Computed values

PBEsol predicts that the band of the W-O stretch of O bonded to Ru and W (one mode per cell) at the reacting site after the step WF6 → WF5* + F* on ruthenium(0001) carrying a quarter monolayer of oxygen in hcp hollows, (2×2) (in-plane cell area of 1.0 nm²) (remark: such values missed their lab check in r2SCAN+rVV10; the product may have lower forms) has a band position (harmonic approximation) of 857 cm-1.

r2SCAN predicts that the complex formed by a tin dopant on an indium site and the oxygen self-interstitial in monoclinic IGZO (P2/m) (cation-ordered structure, In site coordinated by 6 O, average distance 2.19 Å, total magnetic moment 1 μB for q = 0 and 0 μB for q = -1) (remark: one charge is never the lowest (negative U); it has rearranged away from the named sites; the pair isn't bound at some charges) has a configuration coordinate displacement ΔQ for the 0/-1 transition of 7.33 amu^½ Å and a largest shift in atomic position between the relaxed 0 and -1 charge states of 0.91 Å.

r2SCAN+rVV10 predicts that the etch step *Al + *NH2 + HF(g) + NH3(g) → *Al-F + NH3(g) + NH3(g) (HF turning NH2 into NH3, with NH3 as the proton's relay) on AlN(10-10) with all top-layer Al and N atoms singly terminated by NH2 and H, respectively (simulation cell of 0.93 nm²) has a Al-F distance in the product between the atoms that were meant to bond of 3.46 Å.

HSE06 predicts that Cr on Ti's site in tetragonal SrTiO3 (I4/mcm) (charge 0, spin 1, about C1 symmetry, nucleus: Cr with 6 O at 1.80 to 2.01 Å, part of the defect and with the most spin) (remark: some of the distortion may be the host's own) has a Voronoi spin population of the atom of 1.933 electrons, a PAW-sphere s spin population of the atom of 0.015 electrons, an integrated p spin density inside the atomic PAW sphere of 0.019 electrons and a d contribution to the site's PAW-sphere spin magnetisation of 1.918 electrons.

r2SCAN+rVV10 gives Na-doped tetragonal (P42/nmc) ZrO2 with Na on 6.25% of cation sites and compensating vacancies on 4.69% of O sites (stress-free, Zr30Na2O61 SQS supercell, one configuration) (remark: this method missed its lab check) a mean static dielectric constant at fixed strain of 34.6, a lowest eigenvalue of the clamped static dielectric tensor of 22.6, an intermediate principal static dielectric constant (strain-clamped) of 38.7 and an ε_max^S (static, largest principal value) of 42.6.

r2SCAN on r2SCAN+rVV10 geometries predicts that a surface Ta atom (bonded to H and 10 Ta, and to C and Ga of the adsorbate; 0.3 Å above the adsorbate-free surface's top heavy atom) beside the adsorbed product of the step GaMe3 → GaMe2* + Me* on clean Ta(110) (adsorbed at a surface density of 0.81 × 10¹⁴ per cm²) (remark: the product may have lower forms) has a Q_Bader of Ta (ground state) of 0.27 e and a Bader charge on core-ionised Ta, counting the hole's positive charge of -0.45 e.

DD-RSH-CAM gives Ag on Al's site in AlSb (F-43m) (remark: spin-orbit coupling matters here, and is left out; may be too deep; less sure for a partly filled d or f shell; a less sure level) an acceptor ionization energy (1-/0) of 0.44 eV and a (1-/0) charge transition level below the CBM of 1.35 eV.

PBEsol ΔSCF on r2SCAN+rVV10 geometries predicts that an F atom (in F2N; bonded to N; one of 2 alike) of reacted NF3 (split into F2N (on Ge) and F (on Ge)) on Ge(100)-(2×1), with one H on each dimer atom (coverage 0.78 per nm²) (remark: other products may be lower; less sure, as electrons probably drifted into a level that the hole pulls down) has a F 1s binding energy (referenced to the vacuum level of the adsorbate-free surface, calibrated to one measured line) of 690.42 eV.